First-principles data

At the HSE06 level, ordered Hg0.4Zn0.6S0.6Te0.4 [Cm] shows a mean distance from Hg to its 4 nearest neighbours of 2.682 Å.

At the PBEsol level, ordered LaCu2Zn1.5Hg0.5 [C222] shows a mean distance from Hg to its 4 nearest neighbours of 2.635 Å.

According to HSE06, HgZnTe2 [Cm] has a mean distance from Hg to its 4 nearest neighbours of 2.828 Å.

At the r2SCAN level, ordered Mg0.2Cd0.4Hg0.4O [P1] shows a mean distance from Hg to its 4 nearest neighbours of 2.268 Å.